Computed values

We ran r2SCAN on HSE06 geometries on a vacancy on the gallium sublattice complexed with iron on the gallium site in wurtzite GaN (charge -2, spin 3, about C1 symmetry, nucleus: Ga with 4 N at 1.93 to 1.95 Å, 3.21 Å from the atom with the most spin) and found that its quadrupole coupling eQVzz/h of ⁶⁹Ga is -3.84 MHz and its net spin on the atom (in its Voronoi cell) is 0.009 electrons.